Q: What does RPBE//r2SCAN+rVV10 give for the reaction O-AlH2(NEtMe2)* + NH3 → O-AlH(NH2)(NEtMe2)* + H2 (co-reactant's ligand exchange; following O-H* + AlH3(NEtMe2) → O-AlH2(NEtMe2)* + H2; the grafted Al is bonded to one O of the surface) on α-cristobalite SiO<sub>2</sub>(101) surface with 4.9 single silanol groups/nm² (A<sub>cell</sub> = 1.63 nm²) (remark: r2SCAN+rVV10 missed its lab check on barriers; a lower path may exist)?
A: The activation barrier (from the adsorbed state) is 0.75 eV, the transition-state energy (relative to the separated reactants) is 0.50 eV and the reverse barrier (from the adsorbed products) is 1.09 eV.